DFT results

Q: What does DFT-PBEsol give for monoclinic RuCo5 (space group C2/m, monoclinic)?
A: The unit-cell edge length a is 12.93 Å, the lattice constant b is 2.493 Å, the length of lattice vector c is 4.323 Å, the crystal density is 10.01 g cm⁻³, the average distance from each atom to its closest neighbor is 2.447 Å and the lattice angle β of the conventional cell is 109.5 deg.

Task: estimate the DFT-PBEsol result for a substitutional Bi impurity at the Ge site (site 1 of 5) in monoclinic Ge5SiN8 (space group Pm, monoclinic) (1 in every 10 substituted) (remark: doubtful).
Answer: total magnetization of the cell 0.333 μB and largest on-site spin moment 0.064 μB

Q: What does rev-vdW-DF2 give for tetragonal HfTiC2 (space group P4/mmm, tetragonal) (remark: doubtful: it includes the strain energy of another functional's geometry)?
A: The E_form is -0.94 eV atom⁻¹.

Q: What does DFT-r2SCAN give for tetragonal LaGe2NbO8 (space group I-4m2, tetragonal)?
A: The elastic stiffness coefficient c44 is 49.81 GPa, the Poisson's ratio (Voigt–Reuss–Hill average) is 0.341, the longitudinal acoustic velocity (polycrystalline average) is 6.906 km/s, the transverse wave speed c_T in a polycrystalline solid is 3.391 km/s and the θ_D from the mean sound velocity is 485.4 K.